DFT results

Compound	Case	Functional	Remark	E(0/-1) − E_V, with E_V of amorphous La₂O₃ [eV]
O-deficient site (V_O) with added N close to the a-La₂O₃/a-SiO₂ interface	1.8 Å from interface 1 on the amorphous La₂O₃ side	r2SCAN	one site in one model; a metastable level in HSE06; the same calculation in HSE06 missed its lab check	1.33